DFT results

Compound; Space group; Theory; Bulk modulus K [GPa]
tetragonal ZnZr2; I4/mmm, No. 139; PBEsol; 106
trigonal BiAs2Te3; P-3m1, No. 164; r²SCAN+rVV10; 39
YIr3B2; P6/mmm; r2SCAN; 264
Cu3HgI3; C2/m; r²SCAN+rVV10; 15